- CdHg4Zn3Te8 (space group R3m): DFT (LDA) (remark: doubtful: it includes the strain energy of another functional's geometry) formation enthalpy -0.25 eV per atom
- NaInBr₄ (space group I4̄): r2SCAN+rVV10 formation enthalpy -1.40 eV per atom
- Bi₂AsSeS (space group C2/m): TM formation enthalpy -0.30 eV per atom
- SiP (space group R3m): HSE06+D3(BJ) formation enthalpy -0.15 eV per atom [measured: SiP (Cmc21): formation enthalpy = -62 kJ/mol (298 K, relative to white phosphorus)]
- Ba₂Ag (space group I4/mmm): DFT (LDA) (remark: doubtful: it includes the strain energy of another functional's geometry) formation enthalpy -0.12 eV per atom
- ScNi₄Cu (space group F4̄3m): DFT-r2SCAN formation enthalpy -0.28 eV per atom
- AuGeBi (space group P3m1): RPA@r2SCAN (remark: doubtful: it includes the strain energy of another functional's geometry) formation enthalpy 0.18 eV per atom
- LaFBr₂ (space group P6₃/mmc): r2SCAN+D3(BJ) formation enthalpy -3.20 eV per atom
- ordered In₀.₆Ga₀.₄P (space group R3m): DFT-HSE06 (remark: doubtful: it includes the strain energy of another functional's geometry) formation enthalpy -0.37 eV per atom
- Sn5Pb2Si3 (space group R3m): DFT-r2SCAN formation enthalpy 0.27 eV per atom
- Li2ReCl6 (space group R-3): DFT-PBEsol (remark: doubtful: it includes the strain energy of another functional's geometry) formation enthalpy -1.20 eV per atom
- TiMoRuPt (space group Pmmm): DFT-HSE06 (remark: doubtful: it includes the strain energy of another functional's geometry) formation enthalpy -0.44 eV per atom